crystal & case & method & remark & soft-mode frequency along the a axis [cm⁻¹] & soft phonon frequency for polarization along b [cm⁻¹] & soft-mode frequency along the c axis [cm⁻¹] & Δε$_{soft}$/ε$_{ion}$ along a & fraction of the b-axis ionic permittivity due to the soft mode & fraction of the c-axis ionic permittivity due to the soft mode \\
\hline
perovskite SrZrO3 & (110) film at -2% biaxial strain, space group Pnma, pseudocubic axes a ≤ b & LDA & the same calculation in r2SCAN+rVV10 missed its lab check; r2SCAN+rVV10 missed a lab check of how strain shifts anatase's soft mode & 166 & 166 & 149 & 0.11 & 0.11 & 0.25 \\
rutile-structured TiO$_2$ with Ga-for-Ti and Cl-for-O substitutions (1 and 1, respectively, per 8-f.u. supercell) & lowest-energy configuration found, relaxed to zero stress, space group Cm, parent rutile axes with a ≤ b & PBEsol & the same calculation in r2SCAN+rVV10 missed its lab check; the cell is polar, so this may be a frozen ferroelectric's response; undoped rutile TiO2 comes out much too soft & 46 & 46 & 125 & 0.47 & 0.47 & 0.35 \\
perovskite SrHfO3 with 1 Al for Hf and 1 Ta for Hf in 8 formula units & lowest arrangement found, stress-free, space group P-1, pseudocubic axes a ≤ b ≤ c & PBEsol & the same calculation in r2SCAN+rVV10 missed its lab check & 64 & 64 & 64 & 0.12 & 0.23 & 0.15 \\
rutile TiO2 with 2 Sc for Ti and 2 interstitial H in 8 formula units & lowest arrangement found, stress-free, space group P1, the ideal rutile cell's axes a ≤ b & LDA & the same calculation in r2SCAN+rVV10 missed its lab check; undoped rutile TiO2 comes out much too soft & 118 & 198 & 275 & 0.14 & 0.25 & 0.45 \\